Computed values

| formula | system | theory | remark | result |
|---|---|---|---|---|
| antipolar orthorhombic (Pbca) ZrO2 doped with 6.25 cat.% Ce | stress-free, one quasi-random Zr30Ce2O64 cell | DFT (LDA) | not checked against measurements | computed band gap (counting any defect levels) 2.31 eV |
| O vacancy in a stack of amorphous HfO2 and amorphous SiO2 between TiN(001) electrodes with 1.7 more O per nm² | 9.1 Å from the electrode's outer plane at interface 1 (with the amorphous HfO2) and 3.2 Å from the boundary between the oxides, in the amorphous HfO2, at a site bonded to 4 Hf, 8.6×10¹³ per cm² | DFT-r2SCAN | one site in one model; includes a wider rearrangement of the stack; not checked against measurements | formation energy at the electrode's Fermi level (against O2 molecules) 5.62 eV; scavenging energy to move this site's O into the electrode (negative if favourable) (between the electrode's inner atoms) 7.15 eV; scavenging energy to move this site's O into the electrode (negative if favourable) (in a vacancy of N that the electrode already has) 1.04 eV; energy to move this site's O to the nearer interface (negative if favourable) 0.93 eV |
| Mg-Zr co-doped h-BN-like AlN (16.7% Mg, 16.7% Zr of cation sites), constrained to be planar | stress-free, one quasi-random Al32Mg8Zr8N48 cell | r2SCAN+rVV10 | not checked against measurements | energy relative to the wurtzite phase 101.5 meV per formula unit |
| a-In-Zn-O (cation ratio In:Zn = 1:3) | Zn atom (bonded to 4 O; 2.36 Å from the defect) at interstitial H (charge +1; as a hydroxyl; nearest metals Zn at 2.4 Å, Zn at 2.5 Å, Zn at 2.5 Å, Zn at 2.5 Å and In at 2.6 Å) | DFT-r2SCAN | not checked against measurements; a learned potential made the glass; without the cell's charged background, about 0.2 eV higher per unit of positive charge; with the core hole its sign may differ | initial-state Zn 1s binding-energy shift (relative to its element's mean in the defect-free film) 0.55 eV; initial-state Zn 1s binding-energy shift (relative to the same atom without the defect) 0.09 eV |
| N2H4 adsorbed on the (110) face of molybdenum already covered with 1.7 cyclopentadienyl ligands per square nanometer | 1.75 nm² cell | optB88-vdW//rev-vdW-DF2 | the same calculation in rev-vdW-DF2 missed its lab check on clean surfaces | adsorption energy (negative if bound) -1.41 eV |
| InCl3 adsorbed at the bare (110) facet of RuAl | coverage 1.00 per nm², reacted: split into InCl (on Ru) and 2 × Cl (on Al and Ru), 2 In-Cl bonds opened | r2SCAN+rVV10 | - | nonlocal dispersion term of the adsorption energy -0.63 eV |
| In-Ga-Zn oxide (amorphous, 10:1:1 metal atomic ratio) | In atom (bonded to 6 O; 3.12 Å from the defect) at interstitial H (charge -1; as a hydroxyl; nearest metals In at 2.6 Å, Ga at 2.6 Å, Ga at 2.8 Å, In at 2.8 Å and In at 3.1 Å) | DFT-r2SCAN | not checked against measurements; a learned potential made the glass; it may ionize in a larger cell; metals trap two of the electrons, and in HSE06 such forms are almost never as stable as charge +1; includes a lasting rearrangement of the glass; without the cell's charged background, about 0.2 eV higher per unit of positive charge; with the core hole its sign may differ | initial-state In 1s binding-energy shift (relative to its element's mean in the defect-free film) -0.13 eV; initial-state In 1s binding-energy shift (relative to the same atom without the defect) 0.05 eV |
| gas-phase reaction Ca(guan)2 → Ca(guan) + guan | guan: N,N'-diisopropyl-2-dimethylamidoguanidinato | r2SCAN-D4//PBE0-D3(BJ) | not checked against measurements | bond dissociation enthalpy at 298 K 397.4 kJ/mol |